DFT results

HLE17 run on Ca2MoWO8 (P2/c) finished: average electron effective mass = 4.68 m0
LDA (VWN) run on Ga2TeSe (Pnma) finished: average electron effective mass = 0.13 m0
r2SCAN+rVV10 run on ZrNiGe half-Heusler finished: average electron effective mass = 0.70 m0
r2SCAN+rVV10 run on Ti₃Pt₂NiSi₃ (P3m1) finished: average electron effective mass = 1.89 m0
r2SCAN+rVV10 run on ordered GaSe₀.₇₅S₀.₂₅ (C2/m), ultrathin sheet, 1 layer finished: average electron effective mass = 0.29 m0
LDA run on TeSe2 (C2/m), sheet, 1 layer finished: average electron effective mass = 0.29 m0
N12 run on Cs₂PtF₄BrCl (I4mm) finished: average electron effective mass = 0.93 m0
rVV10 run on Ga2Se3 (C2/m) finished: average electron effective mass = 0.11 m0